Computed values

revPBE predicts that rock-salt YbTe (remark: the same as its TO mode, since it is a metal in this method) has a longitudinal optical phonon frequency at the Γ point of 103 cm⁻¹. In experiments on it, the zone-centre LO phonon is 145 cm⁻¹ (IR).

r2SCAN+D3 predicts that Aurivillius-phase Nb2Bi2SrO9 (Cmc21) (remark: the highest of several in any direction) has a longitudinal optical phonon frequency at the Γ point of 895 cm⁻¹.

PBEsol predicts that geikielite (MgTiO3) (R-3) (remark: the highest of several in any direction) has a longitudinal optical phonon frequency at the Γ point of 794 cm⁻¹.

PBEsol+U, on the crystal relaxed again in that predicts that Mn3O4 (I41/amd) (remark: the highest of several in any direction) has a longitudinal optical phonon frequency at the Γ point of 676 cm⁻¹.